Within rev-vdW-DF2, the loss of one H atom from adsorbed Rh(CH2CHCH2)(CO)2 to the Rh(111) surface, leaving Rh(CH2CHCH)(CO)2* and H*, at an oxygen precoverage of 7.9 atoms per nm² (1.01 nm² cell) (remark: this method missed its lab check on clean surfaces' barriers; the layer rearranges into a higher form than its reference, and a lower one may exist; the barrier may be too high, as the path starts above the reactants' lowest state; the search may have missed a lower arrangement of the layer) is found to have a transition-state energy relative to the adsorbed reactant of 1.60 eV.

the reaction Ir(hfac)(CO)2* → Ir(CF3C(O)CC(CF3)O)(CO)2* + H* on Ir(111) precovered with 11.2 Al per nm² (1.61 nm² cell, hfac: hexafluoroacetylacetonate) was studied in r²SCAN+rVV10//rev-vdW-DF2 (remark: the same calculation in rev-vdW-DF2 missed its lab check on clean surfaces' barriers; the surface itself rearranges; it may split as it lands; the layer rearranges into a higher form than its reference, and a lower one may exist; the search may have missed a lower arrangement of the layer; only an estimate, as no saddle converged; further bonds break past the saddle), where its transition-state energy relative to the adsorbed reactant equals 2.55 eV.

Within rev-vdW-DF2, the reaction Ru(C2H5)Cp(CO)2* → Ru(C2H4)Cp(CO)2* + H* on Ru(10-15) precovered with 8.9 NH per nm² (1.69 nm² cell) (remark: this method missed its lab check on clean surfaces' barriers) is found to have a transition-state energy relative to the adsorbed reactant of 0.79 eV and a transition-state energy referenced to the vapour-phase reactant of -0.84 eV.

Mo(PF3)6* → Mo(PF3)5* + PF3* on Mo(110) precovered with 6.8 O atoms/nm² (1.75 nm² cell) was studied in r²SCAN+rVV10//rev-vdW-DF2 (remark: the same calculation in rev-vdW-DF2 missed its lab check on clean surfaces' barriers), where its transition-state energy relative to the adsorbed reactant equals 1.53 eV and its transition-state energy referenced to the vapour-phase reactant equals 0.66 eV.

Within optB88-vdW//rev-vdW-DF2, the reaction SiH3CH3* → SiH2CH3* + H* on Si-terminated CoSi2(111) precovered with 2.7 Me-amd per nm² (1.49 nm² cell, Me-amd: N,N'-dimethylacetamidinate) (remark: the same calculation in rev-vdW-DF2 missed its lab check on clean surfaces' barriers; the layer rearranges into a lower form than its reference; the layer has a lower arrangement that the search missed; counts from the reactant's rearranged layer; the top may be too high, as its layer is in a higher form than the reactant's) is found to have a transition-state energy relative to the adsorbed reactant of 1.12 eV.

Within r²SCAN+rVV10//rev-vdW-DF2, Al(N(CH3)2)2(C5H5)_ads → Al(N(CH3)2)2_ads + C5H5_ads on the Al-terminated RuAl (100) surface (remark: the same calculation in rev-vdW-DF2 missed its lab check; an adsorbate's ring lies on the surface, and has nearly left its metal) is found to have a transition-state energy relative to the adsorbed reactant of 0.46 eV.